{"formula": "elementary step [CH3][N]1[Si]2[N]([CH3])[C]12[CH3]* → cyclo[C(CH3)(NCH3)N(CH3)Si]* on the Co(0001) surface", "xc": "r2SCAN+rVV10//rev-vdW-DF2", "remark": "not checked against measurements", "Δ_rE for separately adsorbed species [eV]": 0.94}
{"formula": "F-decorated N dangling bond with two Si neighbours near the interface of Si3N4 on the polar surfaces of GaN", "case": "2.5 Å into the amorphous Si3N4 from interface 2, the N face, (000-1), of GaN against Si3N4", "xc": "HSE06 hybrid DFT", "remark": "one site in one model; the site was built around H, so may be tight; a lower structure may be missing; the passivant doesn't stay bonded at the defect; the defect moves or rebonds away from this site; not checked against measurements", "energy of reaction for passivation, with the atomic chemical potential fixed by F2 molecules and E_F at the centre of the GaN band gap (negative if energy is released) [eV]": -4.85, "ΔE_r of passivation by HF releasing 1/2 H2 (ΔE_r < 0 exothermic), E_F = midgap of GaN [eV]": -1.94}
{"formula": "amorphous In-Ga-Zn oxide (In:Ga:Zn = 3:1:1)", "case": "In atom (bonded to 5 O; 3.83 Å from the defect) at interstitial H (charge -1; as H on metal; nearest metals In at 1.9 Å, In at 2.0 Å, Zn at 2.7 Å, Ga at 2.9 Å and In at 3.4 Å)", "xc": "r2SCAN meta-GGA", "remark": "such values missed their lab check, which had only other elements; a learned potential made the glass; usually not the lowest form at this charge", "C_Q(¹¹⁵In) [MHz]": 117, "quadrupolar asymmetry parameter η_Q": 0.21}
{"formula": "HfZrO4", "sg": "Pc", "case": "F on O's site next to Mg on Hf's site, polar orthorhombic phase, Hf and Zr in alternate (001) planes, charge 0, spin 1/2, on the O site with 1 Hf and 2 Zr at a mean 2.11 Å, about C1 symmetry, nucleus: Mg with 6 O at 2.09 to 2.34 Å and 1 F at 2.28 Å, part of the defect, 2.1 Å from the atom with the most spin", "xc": "HSE06 hybrid DFT", "remark": "this charge is never the stable one", "²⁵Mg quadrupolar coupling constant C_Q [MHz]": 8.71, "electric field gradient asymmetry parameter": 0.21, "net unpaired spin inside the atomic Voronoi polyhedron [electrons]": -0.005, "s-projected spin magnetization within the atom's PAW sphere [electrons]": -0.001, "net p-electron spin within the atom's projector augmented-wave sphere [electrons]": -0.001}
{"formula": "substrate-free graphene", "case": "one impact of a neutral 25 eV F atom, incident along the normal, aimed at a point 0.1 Å from the highest C atom, on a line that passes 0.10 Å from C at the top and 1.36 Å from C at the top, slab at 0 K, depths below the host's highest atom, negative above it", "xc": "r2SCAN molecular dynamics", "remark": "one trajectory, not a mean", "distance from the projectile to the nearest atom at 0.6 fs [Å]": 2.96, "distance from the projectile to the nearest atom at 4.4 fs [Å]": 2.33, "distance from the projectile to the nearest atom at 8.2 fs [Å]": 1.69, "distance from the projectile to the nearest atom at 12.7 fs [Å]": 1.00, "distance from the projectile to the nearest atom at 13.9 fs [Å]": 0.94, "distance from the projectile to the nearest atom at 34.8 fs [Å]": 2.47}
{"formula": "Si(100)-(2×1), with one Cl on each dimer atom", "case": "etch step (*Si)2SiCl2 + Br(g) → (*Si)SiBrCl2 + *Si• (Br• breaking the Si-Si back bond; once the site has reacted with 1 Cl2), 1.18 nm² cell", "xc": "RPBE//r2SCAN+rVV10", "remark": "r2SCAN+rVV10 missed its lab check on barriers; includes the strain of a crowded layer; semilocal DFT tends to lower or remove radicals' barriers; the path was followed in a higher electronic state", "forward activation barrier starting from the adsorbed reactant [eV]": 0.50, "activation barrier in the reverse direction [eV]": 1.54}
{"formula": "reaction HfH(NH2)CpCl2* → HfHCpCl2* + NH2* on Hf/N-terminated HfN(100)", "xc": "RPBE//rev-vdW-DF2", "remark": "this method puts whole depositions too far uphill", "Δ_rE for separately adsorbed species [eV]": 0.42}
{"formula": "bare Ta(110) surface", "case": "ordered monolayer of the phosphonic acid C6H7O3P (R-PO(OH)2 → RPO3H* + ½ H2, R = phenyl), 3.72 molecules per nm², 2 per cell", "xc": "optB88-vdW on rev-vdW-DF2 geometries", "remark": "not checked against measurements; a ring has leant over, and binds through its carbons", "energy of reaction per attached molecule starting from the unfunctionalised substrate and the gas (negative if downhill) [eV]": -4.09}
{"formula": "the reaction Zr(C2H5)I3* → Zr(C2H4)I3* + H* on Al-terminated D023-ZrAl3(110)", "xc": "rev-vdW-DF2", "remark": "this method missed its lab check; the barrier may be too low, as DFT didn't follow the whole path", "forward barrier E_a,fwd, referenced to the adsorbed reactant [eV]": 0.70}
{"formula": "zinc-blende InAs", "case": "substitutional Mn impurity at the In site, charge -1, 5 unpaired electrons, no free-carrier scattering, 1e20 defects/cm³", "xc": "PBEsol (partly with r2SCAN force constants) + T-matrix and Boltzmann transport", "remark": "the same calculation in r2SCAN missed its lab check on dopants that give free carriers; the defect's scattering is probably a little low; leaves out scattering by the defect's spin or reorientation; the change in the bonds probably reaches beyond the atoms calculated; the host's gap nearly or wholly closes in this functional", "κ_L (300 K, defect IFC perturbation only) [W/mK]": 16.2}
{"formula": "TaN", "sg": "P-6m2", "case": "dissolved Fe, rich limits set by the pure elements or spontaneous vacancies, ignoring other compounds", "xc": "RPBE on r2SCAN geometries", "remark": "the same calculation in r2SCAN missed its lab check", "equilibrium activation energy for diffusion by the Ta vacancy mechanism, relative to its most stable site (Ta-rich limit) [eV]": 5.60, "activation energy for Ta-vacancy-mediated diffusion at equilibrium under N-rich conditions, referenced to the most stable site [eV]": 3.71}
{"formula": "Si1 Ti1", "sg": "Pnma", "case": "Cr solute, rich limits set by the pure elements or spontaneous vacancies, ignoring other compounds", "xc": "RPBE on r2SCAN geometries", "remark": "the same calculation in r2SCAN missed its lab check", "equilibrium activation energy for diffusion by the Ti vacancy mechanism, relative to its most stable site (Ti-rich limit) [eV]": 6.70, "activation energy for Ti-vacancy-mediated diffusion at equilibrium under Si-rich conditions, referenced to the most stable site [eV]": 4.35}